crystal, symmetry, method, permittivity at 633 nm (ε1), permittivity at 633 nm (ε2)
TiRhGe, P-62m, r2SCAN meta-GGA, 4.6, 23
YbRuIrGe2, "I-4m2, No. 119", r2SCAN meta-GGA, 3.4, 16